Calculated properties

We ran LAK on r2SCAN geometries on an In atom (bonded to 5 O; to 6 O without the defect; 2.15 Å from the defect) at an O vacancy (charge 0; the missing O was bonded to 1 In, 1 Ga and 2 Zn; nearest metals Ga at 1.5 Å, Zn at 1.5 Å, In at 2.2 Å, Zn at 2.5 Å and Zn at 3.6 Å) in a-InGaZnO4 (cooling rate 3 K/ps) (remark: such values missed their lab check, which had only other elements; a learned potential made the glass) and found that its ¹¹⁵In quadrupolar coupling constant C_Q is 121 MHz. When gaseous RuCpEt(CO) (name: carbonyl(cyclopentadienyl)(ethyl)ruthenium) is calculated with ωB97X-D3(BJ), the stockholder (Hirshfeld) charge on Ru is 0.29 e, the cyclopentadienyl Hirshfeld charge q(Cp) is -0.07 e, the Hirshfeld fragment charge of C2H5 is -0.09 e and the net Hirshfeld charge on coordinated CO is -0.13 e. When the reaction Hf* + 4 F* + Ga(NMe2)3(g) → Hf vacancy + HfF3(NMe2)(g) + GaF(NMe2)2(g) at a top Hf atom (originally bonded to already come out onto the surface, 6.3 Å from its site, and has 6 F) on fluorinated monoclinic HfO2(-111) surface at a F coverage of 18.3 nm⁻² (rebuilt surface, 1.31 nm² simulation cell) is calculated with HSE06-D3(BJ)//r2SCAN+rVV10 (remark: r2SCAN+rVV10 missed its lab check on which materials etch; the surface has many rebuilt forms, and lower ones may exist; the surface is metastable, as it has a lower form), the overall reaction energy per atom removed is 3.00 eV. We ran HSE06 on r2SCAN+rVV10 geometries on Gd-doped wurtzite Al0.75Sc0.25N with Gd on 4.17% of cation sites (σ = 0, Al34Sc12Gd2N48 SQS (one configuration), lowest path found for P reversal of 48 f.u., no constraint on the path) (remark: not checked against measurements) and found that its ΔEsw (switching barrier) is 68.1 meV per formula unit. When the etch step (*Si)SiH3 → *SiH + SiH2(g) (SiH2 leaving; once the site has reacted with 2 H2) on dimerized Si(100)-(2×1) with one terminal Si-H bond per dimer atom (simulation cell of 1.18 nm²) is calculated with rev-vdW-DF2//r2SCAN+rVV10 (remark: r2SCAN+rVV10 missed its lab check on barriers; a lower path may exist; the products lie above the transition state; the saddle covers only part of the step), the reaction barrier height is 1.55 eV and the overall activation energy (maximum energy rise from any state to any later state, desorption included) is 2.60 eV. We ran r2SCAN+rVV10 on one Zr atom on free-standing graphene with a divacancy whose 4 rim atoms are replaced by O (remark: this method missed its lab check; a lower state that displaces an atom of the sheet isn't counted) and found that its E_sheet + E_free atom − E_sheet+atom at the most stable site is 5.55 eV, its relative energy of the deepest site (zero: Zr atom in its bulk) is 0.41 eV and its energy relative to an adatom on the pristine sheet at its deepest site is -3.68 eV. When Heusler Au2ZrIn (Fm-3m) (r2SCAN structure) is calculated with LAK + Boltzmann transport with a constant mean free path (remark: the same calculation in r2SCAN missed its lab check), the Hall carrier density at 295 K from the absolute value of the average Hall coefficient is 1.40 ×10²² cm⁻³ and the Hall mobility per nm of mean free path at 295 K is 3.06 cm2/V·s. When substitutional defect Bi_O in an unsupported BiOCl sheet one monolayer thick is calculated with dielectric-dependent range-separated hybrid r2SCAN (remark: such values missed their lab check), the (1-/2-) double acceptor level above the valence band is 4.52 eV, the (1-/2-) double acceptor level below the conduction band is 0.41 eV and the position of the -1/-2 defect transition level relative to E_vac is -4.29 eV. We ran r2SCAN+rVV10 on the etch step SF6(g) → F (on 3 Mo) + SF5 (near the surface, with no covalent bond to it), where the SF5 is held as an anion (SF6 breaking its S-F bond) on monolayer MoS2, with one top S in 16 missing (1.40 nm² cell) and found that its change in the slab's outward dipole per simulation cell on going from the unreacted surface to the saddle point is -0.15 e Å and its Δμz per cell (surface with adsorbed products − initial surface, z pointing out of the surface) is -1.25 e Å. We ran r2SCAN-D4//ωB97X-D3(BJ) on the gas-phase dissociative ionization e⁻ + SiH3Ph → SiH3⁺ + Ph + 2 e⁻ (remark: not checked against measurements) and found that its 0 K thermochemical limit for the reaction is 12.14 eV. When ZnO (wurtzite), Li content 16.7% and Al content 16.7% of cation sites (σ = 0, single SQS configuration, Zn32Li8Al8O48) is calculated with DFT-HSE06 (remark: not checked against measurements), the a-axis length is 3.207 angstrom and the c-axis lattice constant is 5.111 angstrom. We ran RPBE on rescaled r2SCAN geometries on He_{i} in Ir (No. 225) (He partial pressure 1 bar, compound phases not considered) (remark: not checked against measurements) and found that its base-10 logarithm of the solid solubility of helium at 100 °C in atoms per matrix atom is -95.3, its base-10 logarithm of the solid solubility of helium at 400 °C in atoms per matrix atom is -55.0 and its base-10 logarithm of the solid solubility of helium at 800 °C in atoms per matrix atom is -36.4. We ran ωB97M-V//ωB97X-D3(BJ) on gaseous B(NMe2)2 (name: bis(dimethylamido)boron) (remark: the ion is at best metastable) and found that its B 2p weight in the excess-electron MO of the relaxed anion is 49 %, its B 2s weight in the excess-electron MO of the relaxed anion is 25 %, its C 2p weight in the excess-electron MO of the relaxed anion is 6 %, its N 2p weight in the excess-electron MO of the relaxed anion is 5 %, its weight of the relaxed anion's excess-electron orbital outside the span of the occupied free-atom shells is 8 % and its rms radius of the added electron's orbital at the anion equilibrium geometry is 2.0 angstrom. We ran harmonic transition-state theory on RPBE//rev-vdW-DF2 on NH2NH* dissociation into NH2* and NH* on Ru(10-11) and found that its log10 kf(200 °C) in s⁻¹ is 9.0, its log10 kf(300 °C) in s⁻¹ is 9.8, its log10 kf(400 °C) in s⁻¹ is 10.4 and its log10 of the backward rate constant in site⁻¹ s⁻¹ at 300 °C and unit coverages is -6.5. When an In atom (bonded to 5 O at 2.08 to 2.23 Å) (the lower in coupling of 2 such) in am-In2O3 (non-defective cell, melt-quench realization 2) is calculated with HSE06 on r2SCAN geometries (remark: such values missed their lab check, which had only other elements; a learned potential made the glass), the ¹¹⁵In quadrupolar coupling constant C_Q is -217 MHz. When the tetragonal P42/nmc phase of HfO2 in which silicon replaces 12.5% of the cations and fills consecutive cation planes normal to the polar phase's a axis one at a time (supercell of Hf28Si4O64, σij = 0 for all components) is calculated with HSE06 on r2SCAN+rVV10 geometries (remark: not checked against measurements; the tetragonal cell is distorted, and is tetragonal only on average), the calculated VBM–CBM gap (counting any defect levels) is 6.07 eV.